Computed values

Within GGA-PBEsol, MoTaSi (space group Ima2) (remark: without LO-TO splitting) is found to have a maximum zone-center phonon frequency (no LO-TO splitting) of 454 cm-1.

BiSb5SeTe8 (space group P1) was studied in GW (G₀W₀@r2SCAN), where its calculated widest DOS gap near the Fermi level EF equals 0.517 eV and its calculated ε(lowest unoccupied) − ε(highest occupied) equals 0.517 eV.

The (001) surface of NbCo (space group Pnma) (5.0 Å film) was studied in GGA-PBEsol, where its calculated band gap equals 0.00 eV.

Within HSE, Ag2TeS2Se(010) surface (space group Cmc2_1) (slab thickness = 4.2 Å) is found to have an E_vac − E_CBM of 3.63 eV.

YAu4 (space group C2/m) was studied in OFR2, where its DOS within ~0.4 eV of EF equals 0.279 states/eV per atom.

The (110) surface of CdZnS2 (space group I-42d) (7.9 Å film) was studied in GGA-PBEsol, where its surface energy per unit area equals 0.47 J/m^2.

Within PET-OMat-S+D3(BJ) (machine-learned potential), a Mg_Bi center (site 1 of 2) in rhombohedral BiBaO3 (1/6 substitution) is found to have a substitution energy E_sub of -2.18 eV.

The (010) surface of InGaAlP3 (space group Cc) (17.8 Å film) was studied in GGA-PBEsol, where its calculated minimum vertical band gap equals 1.577 eV.